When Cd migration by the vacancy mechanism in HfN [Fm-3m] (on N's site, paired with a vacancy of N) is calculated with optB86b-vdW on r²SCAN geometries (remark: not checked against measurements; activation energies built on it missed their lab check), the 3D migration barrier is 3.23 eV and the energy of the highest solute–vacancy exchange transition state above the lowest-energy solute–vacancy pair is 2.84 eV.

We ran rev-vdW-DF2 on the band of the symmetric C-H stretch of CH3 bonded to Si (one mode per cell) at the reacting site after the step SiH3CH3(g) → SiH2CH3* + H* (at the two atoms of one dimer (bare Ge and bare Ge)) on (2×1) Si(001) with H termination everywhere else (2.4 nm² cell) (remark: not checked against measurements; the product may have lower forms) and found that its infrared band strength per cell for out-of-plane polarisation is 0.1 km/mol.

We ran HSE06 ΔSCF on r²SCAN+rVV10 geometries on an O atom (bonded to Mo) of intact adsorbed MoOCl4 on hydroxylated anatase TiO2(001), with 4.7 terminal OH per nm² (coverage 0.78 per nm²) (remark: not checked against measurements; the real surface's full reconstruction is left out; less sure, as electrons probably drifted into a level that the hole pulls down) and found that its chemical shift ΔEb of the oxygen 1s binding energy relative to oxygen bonded to molybdenum in MoOCl4 vapour is -1.53 eV.

We ran r²SCAN ΔSCF on r²SCAN+rVV10 geometries on a Sb atom (in C2H5OSb; bonded to O, and to O of the surface) of the adsorbed product of the step O-Sb(OEt)2* + H → O-Sb(OEt)* + EtOH (earlier: Sb(OEt)3 binds at O-H and loses OEt as EtOH) on (101) face of alpha-cristobalite SiO2 carrying 4.9 hydroxyls per square nanometre as single silanols (coverage 0.61 per nm²) (remark: not checked against measurements; the product may have lower forms; about the mean of a spin-split line) and found that its initial-state part of the Sb 3d5/2 shift (relative to Sb bonded to 3 O in gaseous Sb(OEt)3) is 0.29 eV.

When C_O with an additional H near the a-SiO2/a-InGaZnO4 interface, model 2 (6.6 Å into the amorphous InGaZnO4 from interface 1) is calculated with DFT-HSE06 (remark: one site in one model; a metastable level; the glass itself may hold the carrier; the passivant doesn't stay bonded at the defect; this method missed its lab check), the 0/-1 CTL referenced to the VBM of amorphous InGaZnO4 is 1.66 eV.

When SiH3CH3 on Co/Si-terminated CoSi(100) in the presence of preadsorbed CH3 (6.8 × 10¹⁴ cm⁻²) (1.17 nm² cell) is calculated with r²SCAN+rVV10//rev-vdW-DF2 (remark: the same calculation in rev-vdW-DF2 missed its lab check on clean surfaces; it may split as it lands; the slab's lower magnetic state isn't used), the weakening of adsorption relative to the clean surface (positive if weaker) is 0.89 eV.

We ran DD-RSH-CAM on a Co substitutional on Al (Co_Al) in cubic ordered Ga0.75Al0.25P [No. 215] (an ordered alloy) (remark: this method missed its lab check on levels) and found that its no-phonon line energy for electron trapping by the defect in charge state 0 is 2.13 eV, its Franck–Condon relaxation energy on electron trapping by the 0 charge state is 0.13 eV, its mean phonon energy ħω for electron capture at q = 0 is 32 meV, its lower limit of the Huang-Rhys parameter for electron capture at q = 0 is 4.0, its classical CC-diagram barrier to nonradiative electron trapping by a defect of charge 0 is 7.64 eV and its peak photon energy emitted if electron capture by the 0 charge state is radiative is 2.00 eV.

When Mg grain-boundary diffusion in fcc Rh along the Σ5 (210)[001] symmetric tilt boundary is calculated with DFT-PBEsol (remark: the same calculation in r2SCAN missed its lab check), the relative stability of substitutional Mg (energy above the lowest-energy Mg state there) is 0.00 eV, the energy of substitutional Mg paired with an Rh-site vacancy, relative to the lowest-energy Mg state there is 0.56 eV and the relative stability of the Mg interstitial/interstitialcy (energy above the lowest-energy Mg state there) is 1.16 eV.

When Ga on In's site next to Mo on In's site in bixbyite In2O3 [Ia-3] (in its lowest form at each charge) is calculated with DFT-r2SCAN (remark: not checked against measurements), the defect relaxation volume in charge state +3 at EF = E_VBM is -5.8 Å^3, the defect relaxation volume in charge state +3 at EF = E_CBM is 10.4 Å^3, the minimum dE_f/dε over defect orientations for biaxial tensile strain in the (001) plane, q = +3, EF at the VBM is 56 meV/%, the maximum dE_f/dε over defect orientations for biaxial tensile strain in the (001) plane, q = +3, EF at the VBM is 70 meV/%, the lowest slope of formation energy vs. tensile strain among defect orientations, uniaxial stress along [110], charge +3, Fermi level at the valence band maximum is -14 meV/% and the max ∂E_form/∂ε for [110] uniaxial stress, tension positive, maximum taken over orientations, charge state q = +3, εF = VBM is 62 meV/%.

When a Li substitutional on Zn adjacent to a Li substitutional on Zn (Li_Zn–Li_Zn) in wurtzite OZn [No. 186] (charge -1, spin 1/2, about C1 symmetry, nucleus: O with 4 Zn at 1.95 to 1.99 Å, 3.06 Å from the atom with the most spin) is calculated with PBEsol on HSE06 geometries, the ¹⁷O A_iso is -1.17 MHz, the anisotropic part b of the ¹⁷O hyperfine interaction (A∥ = a_iso + 2b) is -6.22 MHz, the ¹⁷O CQ is -0.55 MHz and the Voronoi atomic spin population ρ is 0.036 electrons.

We ran B3LYP-D4/C-PCM on the first transition state in the aqueous cleavage of the Si-O bond of SiH(GeH3)2-OH (a cluster model of SiGe) by water (helped by H3PO4) (3 further explicit waters, etchant at 1 mol/L, associative path; at this point: Si-O forms and 2 H transfers) and found that its distance between the central Si and the leaving O is 1.831 Å, its magnitude of the imaginary vibrational frequency is 347 1/cm, its incipient Si–O bond length is 2.254 Å and its attack angle relative to the bond to the leaving group is 172 degrees.

When HI adsorbed on Ru(0001) with a precoverage of 2.0 CH2CHCHCH2 nm⁻² (1.02 nm² cell) is calculated with RPBE//rev-vdW-DF2 (remark: the same calculation in rev-vdW-DF2 missed its lab check on clean surfaces; an adsorbed state may be short-lived), the weakening of adsorption relative to the clean surface (positive if weaker) is 0.23 eV.

We ran r²SCAN+rVV10 on a gain peak (mostly the O-H stretch of weakly hydrogen-bonded OH bonded to Ga and In) in the infrared difference spectrum (after less before, reacting groups only, field normal to the surface, 20 cm-1 line width) of the step O-H* + SiH3(NiPr2) → O-SiH3* + HNiPr2 on OH-terminated amorphous InGaZnO4 (6.9 OH nm⁻²) (1.2 nm² cell) (remark: such values missed their lab check in r2SCAN+rVV10; one small patch, and a learned potential made the glass; the product may have lower forms) and found that its vibrational frequency in the harmonic approximation is 3674 1/cm.

We ran r²SCAN+rVV10 on Si2H6 on a suspended single layer of WS2 (coverage 0.72 per nm², intact) and found that its surface deformation energy is 0.00 eV, its E_def(adsorbate) is 0.05 eV, its interaction term of the adsorption energy, with adsorbate and surface in their deformed geometries is -0.32 eV and its change in nonlocal dispersion energy on adsorption is -0.24 eV.

When CH3C(O)CC(CH3)O* dissociation to CH3CCC(CH3)O* + O* on the Al/Rh termination of RhAl(110), O-precovered at 5.9 nm⁻² (1.01 nm² cell) is calculated with harmonic transition-state theory on optB88-vdW//rev-vdW-DF2 (remark: the same calculation in rev-vdW-DF2 missed its lab check on clean surfaces' barriers; the surface itself rearranges), the log10 kf(200 °C) in s⁻¹ is 5.9, the log10 kf(300 °C) in s⁻¹ is 7.0, the log10 kf(400 °C) in s⁻¹ is 7.8 and the lg(k_rev/s⁻¹) at 300 °C, site-normalised, unit coverages is 2.6.

When an In atom (bonded to 5 O; 3.70 Å from the defect) at interstitial H (charge -1; as H on metal; nearest metals Zn at 1.7 Å, Zn at 1.8 Å, Zn at 1.9 Å, Ga at 3.5 Å and In at 3.5 Å) in amorphous multicomponent oxide with In, Ga and Zn cations in a mole ratio of 2:1:3 is calculated with DFT-r2SCAN (remark: not checked against measurements; a learned potential made the glass; usually not the lowest form at this charge; includes a lasting rearrangement of the glass; without the cell's charged background, about 0.2 eV higher per unit of positive charge; with the core hole its sign may differ), the initial-state indium 1s core-electron binding energy minus its mean value in the film without defects is -0.12 eV and the initial-state contribution to the In 1s binding energy shift, referenced to the same atom with no defect present is 0.12 eV.

When Ta(CH3)3Cl2* scission to Ta(CH3)3Cl* + Cl* on Al-terminated Al3Ta (110) precovered by 7.2 Cl nm⁻² (1.4 nm² cell) is calculated with r²SCAN+rVV10//rev-vdW-DF2 (remark: the same calculation in rev-vdW-DF2 missed its lab check on clean surfaces' barriers; the surface itself rearranges; the layer rearranges into a lower form than its reference; the layer has a lower arrangement that the search missed; the barrier may be far too high, as the path may not begin at the reactant's lowest pose; counts from the reactant's rearranged layer; may include a further rebuilding of the surface; only an estimate, as no saddle converged), the activation energy from the adsorbed reactant is 1.91 eV.

We ran TASK on a regular O atom (as a self-trapping site) near the interface of amorphous HfO2 on amorphous InGaZn4O7 (3.7 Å into the amorphous HfO2 from interface 1, at a site bonded to 2 Hf) (remark: one site in one model; shallow levels aren't counted) and found that its preferred charge state for a Fermi level at the valence band top of amorphous InGaZn4O7 is 2 e and its q at EF = E_CBM of amorphous InGaZn4O7 is 0.00 e.

When the reaction SiH2I2* → SiH2I* + I* on Ni-terminated δ-Ni2Si(100) (axes b < a < c) precovered with 5.7 I per nm² (1.05 nm² cell) is calculated with optB88-vdW//rev-vdW-DF2 (remark: not checked against measurements; an adsorbed state may be short-lived), the energy change of the surface reaction, each species adsorbed on its own is 0.02 eV.

When a Cl atom (bonded to Sn; accepting 2 H bonds from O; one of 2 alike) of intact adsorbed SnCl2 on hydroxylated α-Al2O3(0001) (15.3 bridging OH/nm²) (coverage 0.73 per nm²) is calculated with HSE06 ΔSCF on r²SCAN+rVV10 geometries (remark: its lab check passed, but had no case like this), the EB(Cl 2p3/2) (adsorbate-free surface E_vac = 0, calibrated to one experimental line) is 202.13 eV.

We ran HSE06 (partly with r²SCAN force constants) + T-matrix on a F substitutional on P (F_P) in zinc-blende AlP (neutral, F relaxed off the site, like an interstitial beside a vacancy) (remark: not checked against measurements) and found that its frequency of the lowest phonon-scattering resonance, sharp or broad, determined from scattering phase shifts is 6.3 THz.

We ran r²SCAN ΔSCF on r²SCAN+rVV10 geometries on a C atom (bonded to 3 H and Al) of intact adsorbed AlMe2(OiPr) on bare β-Si3N4(0001) (coverage 0.67 per nm²) (remark: not checked against measurements; the surface is metastable, as it has a lower form; at best metastable, as a reacted form is lower) and found that its core-level C 1s binding-energy shift (relative to C bonded to 3 H and Al in gaseous AlMe2(OiPr), 1.95 Å from its heavy neighbour) is 0.66 eV, its initial-state part of the C 1s shift (relative to C bonded to 3 H and Al in gaseous AlMe2(OiPr), 1.95 Å from its heavy neighbour) is 1.67 eV and its final-state (screening) part of the C 1s shift (relative to C bonded to 3 H and Al in gaseous AlMe2(OiPr), 1.95 Å from its heavy neighbour) is -1.01 eV.

We ran PBEsol on HSE06 geometries on a Pd substitutional on Ti (Pd_Ti) in tetragonal O3SrTi [No. 140] (charge -2, spin 1, about Ci symmetry, nucleus: Ti with 6 O at 1.80 to 2.02 Å, 3.89 Å from the atom with the most spin, mean of 2 alike) (remark: some of the distortion may be the host's own) and found that its Voronoi atomic spin population ρ is 0.035 electrons.

When an adlayer of atomic C on Al-terminated D023-ZrAl3(110) (1.47 nm² cell) is calculated with RPBE//rev-vdW-DF2 (remark: not checked against measurements; the surface itself rearranges; at best metastable in rev-vdW-DF2), the mean energy of formation per adsorbate from CH4(g) and H2(g) at 10.2 per nm² is 2.21 eV.

When nickel interstitial in amorphous Ta2O5 (mean over cells' lowest sites) is calculated with PBEsol on r²SCAN geometries (remark: not checked against measurements; a learned potential made the glass), the (2+/3+) level relative to the valence band maximum is 0.90 eV, the (1+/2+) level relative to the valence band maximum is 1.92 eV and the (0/1+) level relative to the valence band maximum is 2.29 eV.

We ran RPBE//rev-vdW-DF2 on loss of SiH3 from adsorbed SiH3N(CH3)2, giving N(CH3)2* and SiH3*, on Si-terminated TaSi2(10-12) already carrying 7.9 CH3 per nm² (1.53 nm² cell) (remark: the surface itself rearranges; an adsorbed state may be short-lived; it may split as it lands; the layer has a lower arrangement that the search missed; the saddle has no imaginary mode on a rigid slab; the layer rearranges into a higher form than its reference, and a lower one may exist; the reactant is unbound in this method, so this means little) and found that its activation energy from the adsorbed reactant is 2.73 eV.

When the reaction Cu(dmap)2* + H* → Cu(dmap)* + Hdmap* on Al/Cu-terminated η2-CuAl(001) (axes b < c < a) (Hdmap: 1-dimethylamino-2-propanol, dmap: 1-dimethylamino-2-propoxide) is calculated with r²SCAN+rVV10//rev-vdW-DF2 (remark: this method puts whole depositions too far uphill), the energy change of the surface reaction, each species adsorbed on its own is 0.43 eV.

We ran DFT-r2SCAN on wurtzite-type GaN with zinc substituted on 16.7% and hafnium on 16.7% of the cation sites ((0001) film at -2% biaxial strain, one quasi-random Ga32Zn8Hf8N48 cell, lowest unconstrained path found for polarization reversal in 48 formula units) (remark: not checked against measurements) and found that its polarization switching barrier is 98.7 meV per formula unit.

We ran HSE06 on r²SCAN+rVV10 geometries on charge-compensated Tb-doped tetragonal HfO2 (P42/nmc) with Tb on 12.5% of cation sites and vacancies on 3.12% of O sites (stress-free, one quasi-random Hf28Tb4O62 cell) (remark: the same calculation in r2SCAN+rVV10 missed its lab check; the tetragonal cell is distorted, and is tetragonal only on average) and found that its energy difference from the polar Pca2_1 phase, E − E(Pca2_1) is -11.3 meV per formula unit.

We ran DD-PBE0 on HSE06 geometries on a Ti substitutional on Ga (Ti_Ga) in zinc-blende GaP [No. 216] (charge -1, spin 1, about Td symmetry, nucleus: Ti with 4 P at 2.45 Å, part of the defect and with the most spin) (remark: not checked against measurements) and found that its ⁴⁷Ti quadrupolar coupling constant is 0.00 MHz.

When outward F diffusion at the Ru/Si-terminated (110) facet of CsCl-type RuSi (the most weakly bound atom of an adsorbed layer of 5.5 F atoms/nm² (4 per cell), with the others left on the surface, from its most stable site 2.15 to 4.3 Å deep to that on the surface) is calculated with rev-vdW-DF2 (remark: not checked against measurements; a host atom moved far off its site; metastable, as a structure with a displaced host atom lies lower; a lower route may have been missed; the saddle leads to a state with a displaced host atom; the saddle leads to a state with another adatom moved; not the effective barrier, as the route passes a lower minimum that would trap the atom), the energy of the saddle point relative to the starting site, without zero-point energy is 0.26 eV.

We ran PBE0-D3(BJ)/SMD//B3LYP-D4 on the aqueous-phase hydrolysis of the Ge-Si linkage by H3O⁺ in the GeH2(OH)-SiH3 cluster representing SiGe (3 further explicit waters, etchant at 1 mol/L, direct path with no adduct) (remark: this method missed its lab check; probably too high, as the hydronium must stay beside the bond) and found that its Gibbs free energy of the reactant complex relative to the separated reactants at 25 °C is 14.2 kJ/mol, its Gibbs free energy of the transition state (Ge–O formation, Ge–Si cleavage, 4 H transfers) relative to the separated reactants at 25 °C is 191.3 kJ/mol and its ΔG of the product complex vs. separated reactants (25 °C) is 11.6 kJ/mol.